First-principles data

orthorhombic CsAuO (Cmcm) by MACE-MPA-0 (machine-learned potential) (remark: doubtful: it relaxed to a cell whose proportions differ from the given one's by over 8%) -> formation energy -0.90 eV/atom
ilmenite-type LiTaO$_3$ by GGA-PBE (remark: doubtful: it includes the strain energy of another functional's geometry) -> formation energy -2.76 eV/atom [expt.: LiTaO3 (hexagonal, R3c): formation enthalpy -1419.2 kJ/mol, or -2.9418 eV/atom (298 K)]